the gas-phase reaction Si(iPr)(NMe2)3 → SiH(NMe2)3 + propene was studied in CCSD(T)//PBE0-D3(BJ) (remark: not checked against measurements), where its one-step activation enthalpy at 298 K equals 357.1 kJ mol⁻¹.

Within r²SCAN-D4//PBE0-D3(BJ), the gas-phase reaction AlH2(iBu) → AlH3 + Me2C=CH2 (remark: the same calculation in ωB97M-V missed its lab check; the saddle lies below the separated products) is found to have a one-step activation enthalpy at 298 K of 71.9 kJ mol⁻¹.

Within CCSD(T)//PBE0-D3(BJ), the gas-phase reaction Sn(acac)2 + H2O → Sn(OH)(acac) + Hacac (acac: acetylacetonato) (remark: not checked against measurements; the barrier from the reactants' complex may be much higher) is found to have a ΔH‡ (298 K), one step, relative to separated reactants of 66.2 kJ mol⁻¹.

Within r²SCAN-D4//ωB97X-D3(BJ), the gas-phase ligand-exchange reaction GeCl4 + AlI3 → GeCl3I + AlClI2 (remark: not checked against measurements) is found to have an activation enthalpy ΔH‡ at 298 K for the singlet pathway from isolated reactants of 33.0 kJ mol⁻¹.

Within ωB97M(2)//PBE0-D3(BJ), the gas-phase reaction Cu(acac)2 + HF → CuF(acac) + Hacac (acac: acetylacetonato) (remark: not checked against measurements; the saddle lies below the separated products; the barrier from the reactants' complex may be much higher) is found to have a ΔH‡ (298 K), one step, relative to separated reactants of 19.6 kJ mol⁻¹.

the protonolysis reaction ZrF4(g) + HCOOH(g) → Zr(HCOO)F3(g) + HF(g) was studied in PBE0-D3(BJ)//ωB97X-D3(BJ) (remark: the same calculation in ωB97M-V missed its lab check on activation energies; the saddle lies below the separated products), where its activation enthalpy ΔH‡ at 298 K for the singlet pathway from isolated reactants equals -8.4 kJ mol⁻¹.

the gas-phase protolysis SiCl4 + HI → SiCl3I + HCl was studied in PW6B95-D3(BJ)//ωB97X-D3(BJ) (remark: the same calculation in ωB97M-V missed its lab check on activation energies), where its activation enthalpy ΔH‡ at 298 K for the singlet pathway from isolated reactants equals 169.7 kJ mol⁻¹.

the gas-phase reaction B(iBu)Cl2 → BHCl2 + Me2C=CH2 was studied in ωB97M-V//PBE0-D3(BJ) (remark: this method missed its lab check), where its one-step activation enthalpy at 298 K equals 134.9 kJ mol⁻¹, its one-step Gibbs energy of the transition state relative to the reactants at 298 K and 1 bar equals 141 kJ mol⁻¹, its one-step Gibbs energy of the transition state relative to the reactants at 500 K and 1 bar equals 143 kJ mol⁻¹ and its one-step Gibbs energy of the transition state relative to the reactants at 700 K and 1 bar equals 146 kJ mol⁻¹.

the gas-phase reaction Mo(NMe2)4 → MoH(NMe2)3 + MeN=CH2 was studied in r²SCAN-D4//PBE0-D3(BJ) (remark: not checked against measurements; the saddle lies below the separated products; the products need a change of spin), where its one-step activation enthalpy at 298 K equals 95.2 kJ mol⁻¹.

Within PBE0-D3(BJ), the gas-phase reaction As(OiPr)3 → As(OH)(OiPr)2 + propene (remark: not checked against measurements) is found to have a one-step activation enthalpy at 298 K of 235.3 kJ mol⁻¹ and a single-step entropy of activation, ΔS‡, at 298 K and 1 bar of 8 J/(mol K).

Within PW6B95-D3(BJ)//ωB97X-D3(BJ), the gas-phase ligand exchange Pt(CH3)2(cod) + BH3 → PtH(CH3)(cod) + BH2CH3 (cod: 1,5-cyclooctadiene) (remark: not checked against measurements) is found to have an activation enthalpy ΔH‡ at 298 K for the singlet pathway from isolated reactants of -17.9 kJ mol⁻¹.

the gas-phase reaction Bi(NEtMe)3 + NH3 → Bi(NH2)(NEtMe)2 + HNEtMe was studied in r²SCAN-D4//PBE0-D3(BJ) (remark: not checked against measurements; the barrier from the reactants' complex may be much higher), where its ΔH‡ (298 K), one step, relative to separated reactants equals 41.8 kJ mol⁻¹.

the gas-phase reaction of Rh(CH2CHCH2)(CO)2 with HI giving the oxidative-addition product RhH(CH2CHCH2)I(CO)2 was studied in r²SCAN-D4//ωB97X-D3(BJ) (remark: the same calculation in ωB97M-V missed its lab check on activation energies; part of the path wasn't followed, so the barrier may be higher), where its activation enthalpy ΔH‡ at 298 K for the singlet pathway from isolated reactants equals -20.6 kJ mol⁻¹.

the gas-phase reaction Ge(nBu)Cl3 → GeHCl3 + C4H8 (C4H8: 1-butene) was studied in ωB97M-V//PBE0-D3(BJ) (remark: not checked against measurements), where its one-step activation enthalpy at 298 K equals 322.1 kJ mol⁻¹, its one-step Gibbs energy of the transition state relative to the reactants at 298 K and 1 bar equals 325 kJ mol⁻¹, its one-step Gibbs energy of the transition state relative to the reactants at 500 K and 1 bar equals 326 kJ mol⁻¹ and its one-step Gibbs energy of the transition state relative to the reactants at 700 K and 1 bar equals 326 kJ mol⁻¹.

Within r²SCAN-D4//PBE0-D3(BJ), the gas-phase reaction BaEt2 → BaHEt + C2H4 (remark: not checked against measurements; the saddle lies below the separated products) is found to have a one-step activation enthalpy at 298 K of 75.6 kJ mol⁻¹.

Within r²SCAN-D4//PBE0-D3(BJ), the gas-phase reaction Al(nPr)Cl2 → AlHCl2 + propene (remark: the same calculation in ωB97M-V missed its lab check; the saddle lies below the separated products) is found to have a one-step activation enthalpy at 298 K of 117.7 kJ mol⁻¹.

the gas-phase reaction AsH2(OEt) → AsH2(OH) + C2H4 was studied in ωB97M(2)//PBE0-D3(BJ) (remark: not checked against measurements), where its one-step activation enthalpy at 298 K equals 265.0 kJ mol⁻¹.

Within r²SCAN-D4//ωB97X-D3(BJ), the gas-phase ligand exchange via proton transfer MoF6 + (CH3)3CNH2 → Mo((CH3)3CNH)F5 + HF (remark: the same calculation in ωB97M-V missed its lab check on activation energies) is found to have an activation enthalpy ΔH‡ at 298 K for the singlet pathway from isolated reactants of 56.1 kJ mol⁻¹.

Within rev-vdW-DF2//PBE0-D3(BJ), the gas-phase reaction Si(CH3)3(N(CH3)2) → SiH(CH3)3 + CH3NCH2 (remark: the same calculation in ωB97M-V missed its lab check on main-group barriers) is found to have a ΔH‡(298 K), single step of 309.0 kJ mol⁻¹.

the gas-phase reaction ZrCl3(NiPr2) → ZrCl3(NHiPr) + propene was studied in ωB97M-V//PBE0-D3(BJ) (remark: not checked against measurements), where its one-step activation enthalpy at 298 K equals 276.4 kJ mol⁻¹, its one-step Gibbs energy of the transition state relative to the reactants at 298 K and 1 bar equals 271 kJ mol⁻¹, its one-step Gibbs energy of the transition state relative to the reactants at 500 K and 1 bar equals 267 kJ mol⁻¹ and its one-step Gibbs energy of the transition state relative to the reactants at 700 K and 1 bar equals 264 kJ mol⁻¹.

the gas-phase reaction Hf(NEtMe)(OMe)3 → Hf(NHMe)(OMe)3 + C2H4 was studied in PBE0-D3(BJ) (remark: not checked against measurements), where its one-step activation enthalpy at 298 K equals 274.1 kJ mol⁻¹ and its single-step entropy of activation, ΔS‡, at 298 K and 1 bar equals -8 J/(mol K).

Within optB88-vdW//PBE0-D3(BJ), the gas-phase reaction CH3NHCH2CH2N(CH3)CH3 → CH3N(CH3)CH2CH2NCH2 + H2 (remark: the same calculation in ωB97M-V missed its lab check on main-group barriers) is found to have a ΔH‡(298 K), single step of 247.4 kJ mol⁻¹.

the gas-phase reaction Al(CH2CHCH2)I2 → AlHI2 + CH2CCH2 was studied in RPBE//PBE0-D3(BJ) (remark: the same calculation in ωB97M-V missed its lab check on main-group barriers), where its ΔH‡(298 K), single step equals 160.9 kJ mol⁻¹.

the gas-phase oxidative addition Ru(C2H5)Cp(CO) + NH3 → RuH(C2H5)(NH2)Cp(CO) was studied in PBE0-D3(BJ)//ωB97X-D3(BJ) (remark: the same calculation in ωB97M-V missed its lab check on activation energies), where its activation enthalpy ΔH‡ at 298 K for the singlet pathway from isolated reactants equals 96.3 kJ mol⁻¹.